DFT results

In2AuY (space group Cmcm); r²SCAN; CIELAB lightness L* 81; a* 1; b* value 1; CIELAB chroma C* 1
Sn2Na (space group C2/m); r²SCAN; average Bader volume per Na atom 11.2 Å³; average Bader volume per Sn atom 38.7 Å³
NpHo3Cs3S8 (space group R-3m); r2SCAN+rVV10; closest Np–S contact distance 2.71 Å; closest Ho–S contact distance 2.73 Å; closest Cs–S contact distance 3.48 Å
Rb2PoI6 (space group I4/m); r2SCAN+rVV10; Rb-site Vzz -1.68 ×10²¹ V/m²; asymmetry parameter of the electric field gradient at Rb 0.00; magnitude of e²qQ/h at the Rb site 5.41 MHz; highest Rb NQR frequency 2.71 MHz; Po-site Vzz 7.28 ×10²¹ V/m²; asymmetry parameter of the electric field gradient at Po 0.00
Rb4Ta2S11 (space group Pca21); r2SCAN+rVV10 shifted to the HSE06 gap; real part of the refractive index for E ∥ a at 589 nm 2.31; refractive index n along [010] at λ = 589 nm 2.34; refractive index n in the crystallographic c direction at λ = 589 nm 2.41
Yb5Ge4 (space group Pnma); r²SCAN; magnetic moment 0.2 μB/atom
Bi2RbCsO4 (space group C2); r²SCAN; volume 23 Å³/atom
Na3PS3 (space group P213); r²SCAN; distance to the convex hull 26 meV/atom; cohesive energy per atom 3.25 eV per atom; mass per unit volume 2.14 g/cm^3
Na4Ge2Te5 (space group P-1); r2SCAN + spin-orbit coupling; SOC-induced valence-band spin splitting 0.00 meV; VB spin-splitting coefficient α 0.00 eV Å; spin splitting of the conduction band 0.00 meV; coefficient α of the linear-in-k spin splitting in the conduction band 0.00 eV Å
Li2Pb5Cl12 (space group C2/m); r2SCAN+rVV10; distance to the convex hull 50 meV/atom; cohesive energy per atom 3.37 eV per atom; mass per unit volume 4.78 g/cm^3; formation enthalpy with spin-orbit coupling -1.469 eV per atom
V7BaO9 (space group P4/mmm); HSE06; theoretical electronic band gap 0.0 eV
NpAsS (space group P21/m); r²SCAN; magnitude of the Np spin magnetic moment with spin-orbit coupling 3.47 μB; net spin magnetic moment including spin–orbit interaction 3.83 μB per formula unit